| crystal | symmetry | theory | remark | average altermagnetic spin splitting (HSE06) [eV] |
|---|---|---|---|---|
| triclinic Ba2Fe2O5 | P1 | a test of r2SCAN's magnetic order (no splitting calculated) | not an altermagnet | 0.000 |
| MnGe2O6 | P42/mnm | a test of r2SCAN's magnetic order (no splitting calculated) | not an altermagnet | 0.000 |
| ScCrO3 | Pnma | HSE06 | - | 0.024 |
| MnO2 | I4/m | HSE06 | - | 0.072 |
| rhombohedral MgTi3O6 | R-3 | a test of r2SCAN+U's magnetic order (no splitting calculated) | not an altermagnet | 0.000 |
| orthorhombic YFeO3 | Pnma | HSE06 | - | 0.019 |
| tetragonal Cs3Mn3InAsF9 | I-42m | HSE06 | - | 0.137 |
| tetragonal Cr2WO4Cl4 | I41/amd | HSE06 | - | 0.045 |
| tetragonal CuFeO2 | I-42d | HSE06 | - | 0.032 |
| TbOsO4 | P21/c | HSE06 | - | 0.037 |
| tetragonal CuPdO2 | I41/amd | a test of r2SCAN+U's magnetic order (no splitting calculated) | not an altermagnet | 0.000 |
| TiRuO4 | I41/a | HSE06 | - | 0.117 |
| monoclinic CuSO4 | C2/c | a test of r2SCAN+U's magnetic order (no splitting calculated) | not an altermagnet | 0.000 |
| orthorhombic Mn2Al4Si5O18 | Cccm | a test of r2SCAN+U's magnetic order (no splitting calculated) | - | 0.000 |
| Fe2VO5 | C2/c | a test of r2SCAN+U's magnetic order (no splitting calculated) | not an altermagnet | 0.000 |
| orthorhombic Fe2SiO4 | Fddd | a test of r2SCAN's magnetic order (no splitting calculated) | not an altermagnet | 0.000 |
| NiMn4O8 | C2/m | a test of r2SCAN+U's magnetic order (no splitting calculated) | not an altermagnet | 0.000 |
| orthorhombic Ni5GeO4(BO3)2 | Pnma | a study of an altermagnet's splitting in HSE06 (with r2SCAN+U's k-mesh correction) | from a coarse k-mesh | 0.006 |
| CrVO4 | Pmn21 | a test of r2SCAN+U's magnetic order (no splitting calculated) | not an altermagnet | 0.000 |
| tetragonal Cs2MnVSe4 | P4222 | HSE06 | - | 0.119 |
| monoclinic CuV2O6 | C2 | a test of r2SCAN+U's magnetic order (no splitting calculated) | not an altermagnet | 0.000 |
| monoclinic NiFeHTeO6 | P21 | HSE06 | - | 0.071 |
| orthorhombic ZrRuO4 | P21212 | a test of r2SCAN's magnetic order (no splitting calculated) | not an altermagnet | 0.000 |
| monoclinic MnScVO5 | C2/c | HSE06 | - | 0.114 |